DFT results

[HSE06] CrTiVTe4 in Cm, temperature: 300: share of the heat-carrying phonons' scattering that is by four-phonon collisions at 300 K by the Boltzmann equation in HSE06 = 14.3 %, free path beyond which half of the heat is carried at 300 K by the Boltzmann equation in HSE06 = 16.4 nm
[HSE06] Cu2NiSiO5 in C2/m, temperature: 300: share of the heat-carrying phonons' scattering that is by four-phonon collisions at 300 K by the Boltzmann equation in HSE06 = 15.4 %, free path beyond which half of the heat is carried at 300 K by the Boltzmann equation in HSE06 = 50.8 nm
[HSE06] Mo2O3 in R-3c, temperature: 300: share of the heat-carrying phonons' scattering that is by four-phonon collisions at 300 K by the Boltzmann equation in HSE06 = 0.8 %, free path beyond which half of the heat is carried at 300 K by the Boltzmann equation in HSE06 = 87.6 nm
[HSE06] CuHg2InSe4 in I-42m, temperature: 300: share of the heat-carrying phonons' scattering that is by four-phonon collisions at 300 K by the Boltzmann equation in HSE06 = 33.0 %, free path beyond which half of the heat is carried at 300 K by the Boltzmann equation in HSE06 = 37.9 nm
[HSE06] MgMnTe2 in P-4m2, temperature: 300: share of the heat-carrying phonons' scattering that is by four-phonon collisions at 300 K by the Boltzmann equation in HSE06 = 24.8 %, free path beyond which half of the heat is carried at 300 K by the Boltzmann equation in HSE06 = 259.3 nm
[HSE06] Na2Ni3O6 in C2/m, temperature: 300: share of the heat-carrying phonons' scattering that is by four-phonon collisions at 300 K by the Boltzmann equation in HSE06 = 10.3 %, free path beyond which half of the heat is carried at 300 K by the Boltzmann equation in HSE06 = 22.5 nm
[HSE06] Ba2AgCoN2 in Pmmm, temperature: 300: share of the heat-carrying phonons' scattering that is by four-phonon collisions at 300 K by the Boltzmann equation in HSE06 = 19.2 %, free path beyond which half of the heat is carried at 300 K by the Boltzmann equation in HSE06 = 16.5 nm
[HSE06] Y3AuO in Pnma, temperature: 300: share of the heat-carrying phonons' scattering that is by four-phonon collisions at 300 K by the Boltzmann equation in HSE06 = 4.4 %, free path beyond which half of the heat is carried at 300 K by the Boltzmann equation in HSE06 = 33.4 nm
[HSE06+D3] Ca2BN in C2/m: share of the heat-carrying phonons' scattering that is by four-phonon collisions at 300 K by the Boltzmann equation in HSE06 = 4.1 %, free path beyond which half of the heat is carried at 300 K by the Boltzmann equation in HSE06 = 51.9 nm
[HSE06+D3] Sn2Te3 in Pnma, temperature: 300: share of the heat-carrying phonons' scattering that is by four-phonon collisions at 300 K by the Boltzmann equation in HSE06 = 16.6 %, free path beyond which half of the heat is carried at 300 K by the Boltzmann equation in HSE06 = 10.6 nm
[HSE06] MnTaO4 in P-1, temperature: 300: share of the heat-carrying phonons' scattering that is by four-phonon collisions at 300 K by the Boltzmann equation in HSE06 = 5.9 %, free path beyond which half of the heat is carried at 300 K by the Boltzmann equation in HSE06 = 48.7 nm
[HSE06] MgVO3 in Cmcm, temperature: 300: share of the heat-carrying phonons' scattering that is by four-phonon collisions at 300 K by the Boltzmann equation in HSE06 = 21.0 %, free path beyond which half of the heat is carried at 300 K by the Boltzmann equation in HSE06 = 76.6 nm